1. aqueous cleavage of the Si-O bond of Si-OH at a bridgehead of the cage Si(OSiH2O)3SiH (a cluster model of SiO2) by water (helped by H3PO4), associative alternative to the lowest reaction path identified, at 1 M etchant with 3 more explicit waters: LC-ωPBE-D3(BJ)/SMD//B3LYP-D4 (remark: this method missed its lab check) Gibbs free energy of activation ΔG‡ at 25 °C for the greatest climb from the reactants or any previously reached minimum 78.7 kJ mol⁻¹
2. aqueous H3PO4 etching of the Si–O bond of Si(OH)3-OCH3 (cluster model of deposited SiO2), plus 3 explicit H2O, etchant conc. 1 M, proceeding associatively: PBE0-D3(BJ)/SMD//B3LYP-D4 (remark: this method missed its lab check) Gibbs free energy of activation ΔG‡ at 25 °C for the greatest climb from the reactants or any previously reached minimum 62.5 kJ mol⁻¹, log10(k_Eyring/s⁻¹) per bond at 25 °C with 1 mol/L etchant 1.8
3. the aqueous cleavage of the Zn-O bond of Zn(OH)(H2O)2-OSn(OH)3 (a cluster model of an oxide of In, Ga, Zn or Sn, such as IGZO or ITO) by HCl, 3 further explicit waters, etchant at 1 mol/L, its parts already together, a path on which the metal first binds the new group: LC-ωPBE-D3(BJ)/SMD//B3LYP-D4 (remark: this method missed its lab check; the metal has fewer neighbors than in many solids, so may react far more easily than its film; the metal may hold too few waters; ωB97M-V's barriers on metals are below measured ones; forms with a further bridge, which can be much lower, were left out) Gibbs free energy of activation ΔG‡ at 25 °C for the greatest climb from the reactants or any previously reached minimum 32.1 kJ mol⁻¹, per-bond log10 TST rate (rate in s⁻¹) for 1 M preassociated etchant at T = 25 °C 7.2
4. aqueous-phase scission of the hafnium–oxygen bond in Hf(OH)2F-OHf(OH)3 (a molecular model for HfO2) by H2O2 (whose oxygen–oxygen bond stays intact), 1 M etchant, 3 extra explicit solvent waters, competing path to the lowest found, bond from metal to incoming group forms first: LC-ωPBE-D3(BJ)/SMD//B3LYP-D4 (remark: this method missed its lab check; the metal has fewer neighbors than in many solids, so may react far more easily than its film; the metal may hold too few waters; ωB97M-V's barriers on metals are below measured ones; forms with a further bridge, which can be much lower, were left out) Gibbs free energy of activation ΔG‡ at 25 °C for the greatest climb from the reactants or any previously reached minimum 69.2 kJ mol⁻¹
5. the aqueous cleavage of the Si-H bond of Si(OSiH3)2(SiH3)-H (a cluster model of silicon's native oxide) by F⁻ with NH4⁺, 3 further explicit waters, etchant at 1 mol/L, its parts already together, associative path: LC-ωPBE-D3(BJ)/SMD//B3LYP-D4 (remark: this method missed its lab check) Gibbs free energy of activation ΔG‡ at 25 °C for the greatest climb from the reactants or any previously reached minimum 67.0 kJ mol⁻¹, per-bond log10 TST rate (rate in s⁻¹) for 1 M preassociated etchant at T = 25 °C 1.0
6. the aqueous cleavage of the Si-N bond of SiF3-N(SiH3)2 (a cluster model of silicon nitride) by HF, no further explicit waters, etchant at 1 mol/L, associative path: ωB97M-V/SMD//B3LYP-D4 (remark: this method missed its lab check; ωB97M-V's Si-N barriers are far below those from measured etch rates) Gibbs free energy of activation ΔG‡ at 25 °C for the greatest climb from the reactants or any previously reached minimum 96.1 kJ mol⁻¹, log10(k_Eyring/s⁻¹) per bond at 25 °C with 1 mol/L etchant -4.1, per-bond log_10(k_TST/L mol⁻¹ s⁻¹) at 25 °C in the dilute limit -4.1
7. aqueous cleavage of the Si-H bond of SiH2(CH3)-H (a cluster model of hydrogen-rich SiC or SiCO) by F⁻, plus 3 explicit H2O, etchant conc. 1 M, proceeding associatively: PBE0-D3(BJ)/SMD//B3LYP-D4 (remark: this method missed its lab check) Gibbs free energy of activation ΔG‡ at 25 °C for the greatest climb from the reactants or any previously reached minimum 101.5 kJ mol⁻¹, log10(k_Eyring/s⁻¹) per bond at 25 °C with 1 mol/L etchant -5.0
8. the aqueous cleavage of the Si-Si bond of Si(SiH3)3-SiH3 (a cluster model of silicon) by NH2O⁻, 3 further explicit waters, etchant at 1 mol/L, associative path: ωB97M-V/SMD//B3LYP-D4 (remark: this method missed its lab check) Gibbs free energy of activation ΔG‡ at 25 °C for the greatest climb from the reactants or any previously reached minimum 88.3 kJ mol⁻¹, log10(k_Eyring/s⁻¹) per bond at 25 °C with 1 mol/L etchant -2.7, per-bond log_10(k_TST/L mol⁻¹ s⁻¹) at 25 °C in the dilute limit -2.7
9. reaction of H3O⁺(aq) with the SiO2 model cluster Si(OH)3-OSiH3 that hydrolyzes the Si–O bond, plus 4 explicit H2O, etchant conc. 1 M, proceeding associatively: r2SCAN-D4/SMD//B3LYP-D4 (remark: this method missed its lab check; probably too high, as the hydronium must stay beside the bond) Gibbs free energy of activation ΔG‡ at 25 °C for the greatest climb from the reactants or any previously reached minimum 76.7 kJ mol⁻¹, log10(k_Eyring/s⁻¹) per bond at 25 °C with 1 mol/L etchant -0.6
10. the aqueous cleavage of the Ti-O bond of Ti(OH)3-OTi(OH)3 (a cluster model of TiO2) by water, 6 further explicit waters, in pure water, hydrolysis: r2SCAN-D4/SMD//B3LYP-D4 (remark: this method missed its lab check; the metal has fewer neighbors than in many solids, so may react far more easily than its film; the metal may hold too few waters; ωB97M-V's barriers on metals are below measured ones; forms with a further bridge, which can be much lower, were left out) Gibbs free energy of activation ΔG‡ at 25 °C for the greatest climb from the reactants or any previously reached minimum 33.5 kJ mol⁻¹, lg(k/s⁻¹) per bond from Eyring theory in pure H2O at 25 °C 6.9
11. the aqueous cleavage of the Sc-O bond of ScCl2(H2O)-OSc(OH)2(H2O) (a cluster model of Sc2O3) by HF2⁻, 3 further explicit waters, etchant at 1 mol/L, an alternative to the lowest path found, a path on which the metal first binds the new group: LC-ωPBE-D3(BJ)/SMD//B3LYP-D4 (remark: this method missed its lab check; the metal has fewer neighbors than in many solids, so may react far more easily than its film; the metal may hold too few waters; ωB97M-V's barriers on metals are below measured ones; forms with a further bridge, which can be much lower, were left out) Gibbs free energy of activation ΔG‡ at 25 °C for the greatest climb from the reactants or any previously reached minimum 51.4 kJ mol⁻¹
12. the aqueous cleavage of the Si-N bond of Si(NH2)3-N(SiH3)2 (a cluster model of silicon nitride) by water (helped by acetic acid), 3 further explicit waters, etchant at 1 mol/L, associative path: ωB97M-V/SMD//B3LYP-D4 (remark: this method missed its lab check; probably overstates the barrier, as another protonated group would leave first; ωB97M-V's Si-N barriers are far below those from measured etch rates) Δ‡G at 25 °C (greatest increase from the reactants or any preceding local minimum, counting those off the path) 60.6 kJ mol⁻¹, log10(k_Eyring/s⁻¹) per bond at 25 °C with 1 mol/L etchant 2.2
13. H3PO4-mediated Ge–O cleavage of Ge(OH)F2-OSiH3 in water (cluster model for the oxide of SiGe), associative alternative to the lowest reaction path identified, at 1 M etchant with 3 more explicit waters: ωB97M-V/SMD//B3LYP-D4 (remark: this method missed its lab check) Gibbs free energy of activation ΔG‡ at 25 °C for the greatest climb from the reactants or any previously reached minimum 44.8 kJ mol⁻¹
14. Si-O hydrolysis of SiF3-OSn(OH)3(aq) by H2O (Sn silicate cluster), associative pathway in pure water, 3 extra explicit H2O: r2SCAN-D4/SMD//B3LYP-D4 (remark: this method missed its lab check; the metal has fewer neighbors than in many solids, so may react far more easily than its film; the metal may hold too few waters; forms with a further bridge, which can be much lower, were left out) Gibbs free energy of activation ΔG‡ at 25 °C for the greatest climb from the reactants or any previously reached minimum 33.4 kJ mol⁻¹, lg(k/s⁻¹) per bond from Eyring theory in pure H2O at 25 °C 6.9
15. wet chemical oxidation of the Cd-Te bond in CdTe (cluster model Cd(OH)(H2O)2-TeH) by aqueous H2O2, 3 additional explicit water molecules, 1 M etchant, stepwise oxidation, alternative to the lowest pathway found: r2SCAN-D4/SMD//B3LYP-D4 (remark: this method missed its lab check; the metal has fewer neighbors than in many solids, so may react far more easily than its film; the metal may hold too few waters; ωB97M-V's barriers on metals are below measured ones) Gibbs free energy of activation ΔG‡ at 25 °C for the greatest climb from the reactants or any previously reached minimum 50.5 kJ mol⁻¹
16. the aqueous oxidation of the Si-C bond of Si(OSiH3)(OH)2-CH3 (a cluster model of a low-k organosilicate) by H2O2, 3 further explicit waters, etchant at 1 mol/L, multistep oxidation: PBE0-D3(BJ)/SMD//B3LYP-D4 (remark: this method missed its lab check) Gibbs free energy of activation ΔG‡ at 25 °C for the greatest climb from the reactants or any previously reached minimum 155.0 kJ mol⁻¹, log10(k_Eyring/s⁻¹) per bond at 25 °C with 1 mol/L etchant -14.4
17. cleavage of the Si–Si bond in the Si cluster model Si(SiH3)2(OH)-SiH3 by aqueous OH⁻, no further explicit waters, etchant at 1 mol/L, associative path: r2SCAN-D4/SMD//B3LYP-D4 (remark: this method missed its lab check; with so few waters the barrier may be far off) Gibbs free energy of activation ΔG‡ at 25 °C for the greatest climb from the reactants or any previously reached minimum 65.8 kJ mol⁻¹, log10(k_Eyring/s⁻¹) per bond at 25 °C with 1 mol/L etchant 1.3
18. wet chemical oxidation of the Si-Ge bond in SiGe (cluster model SiH2(GeH3)-GeH3) by aqueous HOCl, +3 explicit H2O, 1 M etchant, 1-step oxidation: LC-ωPBE-D3(BJ)/SMD//B3LYP-D4 (remark: this method missed its lab check; only the oxidant's O transfer was searched, and its Cl transfer may be much faster; ωB97M-V's barriers for Ge and SiGe are far above those from measured etch rates) Gibbs free energy of activation ΔG‡ at 25 °C for the greatest climb from the reactants or any previously reached minimum 122.9 kJ mol⁻¹, log10(k_Eyring/s⁻¹) per bond at 25 °C with 1 mol/L etchant -8.7
19. wet chemical oxidation of the Ga-P bond in GaP (cluster model Ga(OH)2(H2O)-PH2) by aqueous Cl2, 3 more waters included explicitly, 1 mol dm⁻³ etchant, oxidation proceeds stepwise: ωB97M-V/SMD//B3LYP-D4 (remark: this method missed its lab check; rough, as its top isn't a saddle; the metal has fewer neighbors than in many solids, so may react far more easily than its film; the metal may hold too few waters; ωB97M-V's barriers on metals are below measured ones) Gibbs free energy of activation ΔG‡ at 25 °C for the greatest climb from the reactants or any previously reached minimum 0.5 kJ mol⁻¹, log10(k_Eyring/s⁻¹) per bond at 25 °C with 1 mol/L etchant 12.7
20. the aqueous oxidation of the Si-Si bond of SiH2(OH)-SiH3 (a cluster model of silicon) by H2O2 with NH3, 3 further explicit waters, etchant at 1 mol/L, its parts already together, multistep oxidation: PBE0-D3(BJ)/SMD//B3LYP-D4 (remark: this method missed its lab check) Gibbs free energy of activation ΔG‡ at 25 °C for the greatest climb from the reactants or any previously reached minimum 44.8 kJ mol⁻¹, per-bond log10 TST rate (rate in s⁻¹) for 1 M preassociated etchant at T = 25 °C 4.9
21. Si–C bond scission by water in the low-k SiOCH cluster model Si(OH)3–CH3 under aqueous conditions, neat H₂O, direct path not via an adduct, 2 added explicit H₂O: DLPNO-CCSD(T)/CBS//B3LYP-D4 plus ωB97M-V/SMD solvation (remark: this method missed its lab check) Gibbs free energy of activation ΔG‡ at 25 °C for the greatest climb from the reactants or any previously reached minimum 229.5 kJ mol⁻¹, lg(k/s⁻¹) per bond from Eyring theory in pure H2O at 25 °C -27.4
22. aqueous cleavage of the Si-N bond of Si(SiH3)(NH2)2-NHSiH3 (a cluster model of silicon-rich nitride) by HF with H3O⁺, 3 additional explicit water molecules, 1 M preassociated etchant, alternative associative pathway, not the lowest path found: ωB97M-V/C-PCM//B3LYP-D4 (remark: this method missed its lab check; rough, as a constrained structure stands in for a saddle; ωB97M-V's Si-N barriers are far below those from measured etch rates) Gibbs free energy of activation ΔG‡ at 25 °C for the greatest climb from the reactants or any previously reached minimum 52.3 kJ mol⁻¹
23. the aqueous cleavage of the Ge-O bond of Ge(OH)3-OGe(OH)3 (a cluster model of GeO2) by HF, 6 further explicit waters, etchant at 1 mol/L, associative path: ωB97M-V/C-PCM//B3LYP-D4 (remark: this method missed its lab check) Gibbs free energy of activation ΔG‡ at 25 °C for the greatest climb from the reactants or any previously reached minimum 22.5 kJ mol⁻¹, log10(k_Eyring/s⁻¹) per bond at 25 °C with 1 mol/L etchant 8.9
24. the aqueous cleavage of the Sc-O bond of ScCl2(H2O)-OSc(OH)2(H2O) (a cluster model of Sc2O3) by H2O2 (keeping its O-O bond), 3 further explicit waters, etchant at 1 mol/L, a path on which the metal first binds the new group: ωB97M-V/C-PCM//B3LYP-D4 (remark: this method missed its lab check; the metal has fewer neighbors than in many solids, so may react far more easily than its film; the metal may hold too few waters; ωB97M-V's barriers on metals are below measured ones; forms with a further bridge, which can be much lower, were left out) Gibbs free energy of activation ΔG‡ at 25 °C for the greatest climb from the reactants or any previously reached minimum 53.4 kJ mol⁻¹, log10(k_Eyring/s⁻¹) per bond at 25 °C with 1 mol/L etchant 3.4
25. SiCN etching in water (cluster Si(CH3)2(NH2)-NHSiH3, Si-N bond broken by 2 HF), associative reaction path, 1 M etchant as a preformed complex, 3 added explicit waters: PBE0-D3(BJ)/SMD//B3LYP-D4 (remark: this method missed its lab check; ωB97M-V's Si-N barriers are far below those from measured etch rates) Gibbs free energy of activation ΔG‡ at 25 °C for the greatest climb from the reactants or any previously reached minimum 38.4 kJ mol⁻¹, per-bond log10 TST rate (rate in s⁻¹) for 1 M preassociated etchant at T = 25 °C 6.1
26. aqueous cleavage of the Sn-O bond of Sn(OH)3-OGa(OH)2(H2O) (a cluster model of an oxide of In, Ga, Zn or Sn, such as IGZO or ITO) by water, hydrolysis in pure H₂O, 3 explicit waters in addition to the reactants: PBE0-D3(BJ)/SMD//B3LYP-D4 (remark: this method missed its lab check; the metal has fewer neighbors than in many solids, so may react far more easily than its film; the metal may hold too few waters; ωB97M-V's barriers on metals are below measured ones; forms with a further bridge, which can be much lower, were left out) Gibbs free energy of activation ΔG‡ at 25 °C for the greatest climb from the reactants or any previously reached minimum 41.8 kJ mol⁻¹, lg(k/s⁻¹) per bond from Eyring theory in pure H2O at 25 °C 5.5
27. HF2⁻-induced splitting of the Nb–N bond in the oxidized niobium nitride surface model NbO(OH)2-NHNbO(OH)2 under aqueous conditions, 3 additional explicit H₂O, etchant at 1 mol L⁻¹, path starting with binding of the new group at the metal center: PBE0-D3(BJ)/SMD//B3LYP-D4 (remark: this method missed its lab check; the vibrations don't confirm a saddle; the metal has fewer neighbors than in many solids, so may react far more easily than its film; the metal may hold too few waters; ωB97M-V's barriers on metals are below measured ones; forms with a further bridge, which can be much lower, were left out) Gibbs free energy of activation ΔG‡ at 25 °C for the greatest climb from the reactants or any previously reached minimum 27.9 kJ mol⁻¹, log10(k_Eyring/s⁻¹) per bond at 25 °C with 1 mol/L etchant 7.9
28. the aqueous cleavage of the Si-Si bond of SiF3-SiH3 (a cluster model of silicon) by HF2⁻ with NH4⁺, 3 further explicit waters, etchant at 1 mol/L, its parts already together, an alternative to the lowest path found, associative path: ωB97M-V/SMD//B3LYP-D4 (remark: this method missed its lab check) Gibbs free energy of activation ΔG‡ at 25 °C for the greatest climb from the reactants or any previously reached minimum 61.7 kJ mol⁻¹
29. aqueous In(OH)F(H2O)-NHIn(OH)2(H2O) + HF + H3O⁺ reaction (In–N cleavage, InN cluster model), with 3 extra waters treated explicitly, 1 mol L⁻¹ preassembled etchant, metal first coordinates the incoming group: ωB97M-V/C-PCM//B3LYP-D4 (remark: this method missed its lab check; the metal has fewer neighbors than in many solids, so may react far more easily than its film; the metal may hold too few waters; ωB97M-V's barriers on metals are below measured ones; forms with a further bridge, which can be much lower, were left out) Gibbs free energy of activation ΔG‡ at 25 °C for the greatest climb from the reactants or any previously reached minimum 62.3 kJ mol⁻¹, per-bond log10 TST rate (rate in s⁻¹) for 1 M preassociated etchant at T = 25 °C 1.9